DFT (r2SCAN) predicts that Sc6SiSe5 (C2/m, no. 12) has an enthalpy of formation of -1.70 eV atom⁻¹.
DFT (r2SCAN) gives Fe5Ir3 (P4/mmm) an enthalpy of formation of -0.14 eV atom⁻¹.
DFT (r2SCAN) gives ilmenite-type CuVO3 (R-3, no. 148) an enthalpy of formation of -1.92 eV atom⁻¹.
When Cu2GeTe3 (phase not stated) is measured, the formation enthalpy is -0.159 eV/atom (298 K, EMF). r²SCAN+rVV10 gives Cu2GeTe3 (copper germanium telluride) (Imm2, no. 44) an enthalpy of formation of -0.10 eV atom⁻¹.
DFT (r2SCAN) predicts that V6Ga2N (P-3m1) has an enthalpy of formation of -0.56 eV atom⁻¹.
DFT (r2SCAN) gives Ti6InSb (Amm2, no. 38) an enthalpy of formation of -0.32 eV atom⁻¹.
r²SCAN+D4 predicts that BiGeTe3 (R-3, no. 148) has an enthalpy of formation of -0.20 eV atom⁻¹.
DFT (r2SCAN) predicts that ordered In0.5Al0.5N (Pna2_1, no. 33) has an enthalpy of formation of -0.85 eV atom⁻¹.
r²SCAN+U gives NiGeTeO6 (P-31c, no. 163) an enthalpy of formation of -1.43 eV atom⁻¹.
Experimentally, Ni2B (I4/mcm) has a formation enthalpy of -63.8 kJ/mol (tetragonal, 298 K). DFT (r2SCAN) gives Ni2B (I4/mcm) an enthalpy of formation of -0.29 eV atom⁻¹.
r²SCAN+rVV10 gives Ga2SbAs (I-42d) an enthalpy of formation of -0.31 eV atom⁻¹.
r²SCAN+rVV10 predicts that CaO3 (Aea2, no. 41) has an enthalpy of formation of -1.60 eV atom⁻¹.
DFT (r2SCAN) predicts that Ta3SiN4 (Pm-3m, no. 221) has an enthalpy of formation of -0.53 eV atom⁻¹.
DFT (r2SCAN) gives CdGa2SnAs4 (I-4) an enthalpy of formation of -0.31 eV atom⁻¹.
DFT (r2SCAN) predicts that AgCuAl2Te4 (I-4) has an enthalpy of formation of -0.42 eV atom⁻¹.
DFT (r2SCAN) predicts that ZrRhGe (Pnma) has an enthalpy of formation of -1.00 eV atom⁻¹.